A neutral platinum vacancy (V(Pt)) in a sheet of PtS2 (biaxially strained in plane by +2%, supercell of 36 atoms, sulfur-rich) was studied in DFT-PBE (remark: doubtful: it includes the strain energy of another functional's geometry), where its defect formation energy equals 2.89 eV.